We ran PBE on CdHgS2 [P-4m2] (remark: doubtful: it includes the strain energy of another functional's geometry) and found that its energy of mixing from HgS and CdS in the F-43m structure is 3.407 meV/atom. We ran HSE06 on CdHg3S4 [P-43m] (remark: doubtful: it includes the strain energy of another functional's geometry) and found that its energy of mixing from HgS and CdS in the F-43m structure is 0.268 meV/atom.